When C₁₄H₁₃ClCuN₂O₆ (P1̄, No. 2) is calculated with r2SCAN+rVV10, the other spins edge below the valence band top is 0.11 eV and the other spins edge above the conduction band bottom is 1.18 eV.
We ran DFT-r2SCAN on Ba₂MgPt₃Sn₄ (P4̄m2, No. 115) and found that its mean Bader basin volume (Ba) is 26.2 Å³, its mean Bader basin volume (Mg) is 7.5 Å³, its mean Bader basin volume (Pt) is 28.7 Å³ and its mean Bader basin volume (Sn) is 26.1 Å³.
When LaCuZn2 (Cmcm) is calculated with DFT-r2SCAN (remark: metallic, and in good metals electrons carry most of the heat), the bulk over shear modulus is 2.76, the longitudinal sound speed is 3.87 km/s, the transverse sound speed is 1.91 km/s, the mean sound speed is 2.15 km/s, the Debye temperature is 240 K and the minimum lattice thermal conductivity is 0.60 W/(m K).
We ran DFT-r2SCAN on LuCr₂Si₂ (I4/mmm, No. 139) and found that its colour CIELAB (L*) is 76, its colour CIELAB (a*) is 2, its colour CIELAB (b*) is 9 and its colour CIELAB (C*) is 9.